Computed values

| formula | space group | theory | low-frequency dielectric constant | observed |
|---|---|---|---|---|
| niningerite (magnesium sulfide) | - | DFT (LDA) | 14 | static permittivity 11 (rock salt) |
| geikielite (MgTiO3) | R-3 | revPBE | 21 | static permittivity 17 (ceramic, at 5 GHz) |
| Gd-211 (Gd211) | - | HSEsol | 19 | static permittivity 16 (at 11.05 GHz) |
| triclinic LiAl(PO4)(OH) | P-1 | r2SCAN+D4 | 7 | - |